Simulation summary

cubic AuAgMg₂ (Fm-3m) by r2SCAN => electron occupation of the 4d subshell per silver atom 9.9, centre of gravity of the occupied Ag 4d states with respect to the Fermi energy -5.44 eV, electron occupation of the 5d subshell per gold atom 9.8, centre of gravity of the occupied Au 5d states with respect to the Fermi energy -5.08 eV